Computed values

## platinum nickel germanide PtNi<sub>3</sub>Ge<sub>4</sub> (Pm)
PBEsol results
formation enthalpy: -0.41 eV per atom

## ordered Ga<sub>2</sub>CS<sub>0.5</sub>Se<sub>0.5</sub> (I-4)
PET-OMat-S+D3(BJ) (machine-learned potential) results
formation enthalpy: -0.16 eV per atom

## titanium chromium arsenide TiCrAs<sub>2</sub> (Pmc2<sub>1</sub>)
PBEsol results
formation enthalpy: -0.54 eV per atom

## Pt-Co-Ni-Al compound PtCo<sub>2</sub>Ni<sub>2</sub>Al<sub>5</sub> (R3m)
r2SCAN results
remark: doubtful: it includes the strain energy of another functional's geometry
formation enthalpy: -0.71 eV per atom

## YHgSTe (R-3m)
r2SCAN+rVV10 results
formation enthalpy: -1.25 eV per atom

## Bi<sub>2</sub>Ge<sub>2</sub>O<sub>7</sub> (C2/m)
MACE-MPA-0 (machine-learned potential) results
formation enthalpy: -1.66 eV per atom

## Pt3AgCu2Al2 (Pmmm)
AM05 results
remark: doubtful: it includes the strain energy of another functional's geometry
formation enthalpy: -0.55 eV per atom

## Y2ScBN4 (Pmmm)
vdW-DF-C09 results
remark: doubtful: it includes the strain energy of another functional's geometry
formation enthalpy: -1.10 eV per atom